{"formula": "polar orthorhombic (Pca21) HfO2 with Y on 3.12% of the cation sites and P on 3.12% of the cation sites", "case": "stress-free, one quasi-random Hf30YPO64 cell, single domain, axis 1 the long one and 3 along the polarization as counted from fluorite", "xc": "DFT-HSE06", "remark": "not checked against measurements", "elastic stiffness constant C44 [GPa]": 91, "elastic stiffness constant C55 [GPa]": 74, "elastic stiffness constant C66 [GPa]": 117}